Simulation summary

Ru3Nb2Ca [P4/mmm], point defect Au_{Ru} (14-fold site), 1 in 12; DFT-HSE06; mean density of states in a window of roughly ±0.4 eV centred on EF 0.337 states/eV per atom
NbTi3Si3Ge [Pm], neutral Si vacancy (site 2 of 3), 32-atom cell; r2SCAN+D3(BJ); mean density of states in a window of roughly ±0.4 eV centred on EF 0.600 states/eV per atom
AuPdPt2Mg4 [R-3m], neutral point defect Au_{Pt}, 32-atom cell; DFT-r2SCAN; mean density of states in a window of roughly ±0.4 eV centred on EF 0.307 states/eV per atom
Ag3CdSc8 [C2/m]; DFT (LDA); mean density of states in a window of roughly ±0.4 eV centred on EF 1.506 states/eV per atom
Zr3MgC2 [P63/mmc], point defect B_{C}, 1 in 12; DFT (LDA); mean density of states in a window of roughly ±0.4 eV centred on EF 0.596 states/eV per atom
YOs3B2 [P6/mmm], neutral Y vacancy, 36-atom cell; r2SCAN+SOC; mean density of states in a window of roughly ±0.4 eV centred on EF 0.626 states/eV per atom
Ir3Co [Pmmm]; TASK; mean density of states in a window of roughly ±0.4 eV centred on EF 0.927 states/eV per atom; degree of spin polarisation around EF -14.87 %; max. atomic spin moment ms 2.034 Bohr magnetons
Cu2PdSe4 [Imma], neutral point defect Cu_{Se} (next to 2 Cu and 2 Pd), 28-atom cell; HLE17; mean density of states in a window of roughly ±0.4 eV centred on EF 0.655 states/eV per atom
HfPdCuIn [F-43m], Au substituting for Pd, 1 in 8; DFT-r2SCAN; mean density of states in a window of roughly ±0.4 eV centred on EF 0.339 states/eV per atom
La4O [R-3m], point defect S_{O}, 1 in 7; DFT-r2SCAN; mean density of states in a window of roughly ±0.4 eV centred on EF 1.083 states/eV per atom
Ca2Pt7ZnP3 [I-4m2]; MS0; mean density of states in a window of roughly ±0.4 eV centred on EF 0.309 states/eV per atom
ScNi9In2 [C2/m], Pb substituting for In, 1 in 6; DFT-r2SCAN; mean density of states in a window of roughly ±0.4 eV centred on EF 0.929 states/eV per atom; degree of spin polarisation around EF -39.99 %; total spin moment ms of the cell 9.46 Bohr magnetons; max. atomic spin moment ms 0.496 Bohr magnetons
W3TaGeSi7 [P4mm]; BEEF-vdW; mean density of states in a window of roughly ±0.4 eV centred on EF 0.237 states/eV per atom
1T-TaS2, point defect Zr_{Ta}, 25% Zr; DFT (LDA); mean density of states in a window of roughly ±0.4 eV centred on EF 0.448 states/eV per atom
AlLa2Si [Amm2], neutral point defect Al_{i}, 48-atom cell; DFT-HSE06; mean density of states in a window of roughly ±0.4 eV centred on EF 0.621 states/eV per atom
Ni6Sc2B [Fm-3m], point defect Ga_{B}, 1 in 4; mBEEF (remark: doubtful: the average over energy may be far from the value at the Fermi level itself, and can even change the other way); mean density of states in a window of roughly ±0.4 eV centred on EF 0.485 states/eV per atom
CuPd5Mg4 [P4/mmm], point defect Ag_{Pd} (next to 4 Cu, 4 Mg and 6 Pd), 1 in 20; r2SCAN+D3(BJ)-ATM; mean density of states in a window of roughly ±0.4 eV centred on EF 0.289 states/eV per atom
Ca2Pt3CuAl4 [C222]; HISS; mean density of states in a window of roughly ±0.4 eV centred on EF 0.349 states/eV per atom
AlLaCa2N [Cmmm]; DFT-HSE06; mean density of states in a window of roughly ±0.4 eV centred on EF 0.578 states/eV per atom
AlAg12Mg3 [P4/mmm], neutral point defect Vac_{Mg} (site 2 of 2), 32-atom cell; DFT-HSE06; mean density of states in a window of roughly ±0.4 eV centred on EF 0.250 states/eV per atom
Sn7Co2La3 [P2/m], point defect Ni_{Co}, 1 in 4; DFT-PBEsol; mean density of states in a window of roughly ±0.4 eV centred on EF 0.599 states/eV per atom
Sr2CaPt6PdB2 [C2/m], Cu substituting for Pt, 1 in 18; DFT-r2SCAN; mean density of states in a window of roughly ±0.4 eV centred on EF 0.244 states/eV per atom
Y6PAs5 [C2/m], neutral As vacancy (site 2 of 3), 36-atom cell; DFT-HSE06; mean density of states in a window of roughly ±0.4 eV centred on EF 0.141 states/eV per atom
Mo2Ge3 [C2/m]; DFT (LDA); mean density of states in a window of roughly ±0.4 eV centred on EF 0.581 states/eV per atom